First-principles data

| crystal | symmetry | system | functional | remark | result |
|---|---|---|---|---|---|
| MnBiS2Br | C2/m | Cd substituting for Mn (next to 4 Br and 2 S), 1 in 6 | DFT (r2SCAN) | not the ground state | a 12.74 Å; b lattice parameter 3.952 Å; c-axis lattice parameter 9.576 Å; average nearest-neighbor distance at the 6-coordinate dopant site 2.736 Å; relative variation of the volume per atom 1.012 % |
| (10-10) CmCl3 surface | P63/m | t_film = 12.7 Å | PBEsol+U | - | net magnetization 1.75 Bohr magnetons per atom |